First-principles data

[DFT-r2SCAN] Ca2AuAg [P4/mmm]: θD from the mean sound velocity = 198.4 K
[BEEF-vdW] P2 Sc1 Zr1 [P4/mmm, tetragonal]: θD from the mean sound velocity = 509.7 K
[DFT-PBEsol] Ba2 Hf3 S8 [C2/m, monoclinic]: θD from the mean sound velocity = 199.8 K
[DFT-PBEsol] Co1 Mn2 Mo1 O6 [R3, rhombohedral]: θD from the mean sound velocity = 487.7 K
[PET-MAD-S 1.6 (machine-learned potential)] B4PAs2Sb [Pmm2]: θD from the mean sound velocity = 646.4 K
[DFT-HSE06] Cu1 Pt4 Ta3 [Pmmm, orthorhombic]: θD from the mean sound velocity = 310.3 K
[DFT-PBEsol] C1 Ge1 Sn2 [R3m, rhombohedral]: θD from the mean sound velocity = 290.9 K
[DFT-PBEsol] ordered TiPtSn0.25Si0.75 [I-42m, tetragonal]: θD from the mean sound velocity = 354.0 K
[DFT-PBEsol] I7 In1 Pb1 Sn1 [Cm, monoclinic]: θD from the mean sound velocity = 116.0 K
[PET-OMAD-S (machine-learned potential)] As1 B3 P1 Sb1 [Cm, monoclinic]: θD from the mean sound velocity = 596.9 K
[DFT-PBEsol] Be1 Se5 Zn4 [I-4, tetragonal]: θD from the mean sound velocity = 300.4 K
[DFT-PBEsol] Ge2 Nb1 [Fddd, orthorhombic]: θD from the mean sound velocity = 441.8 K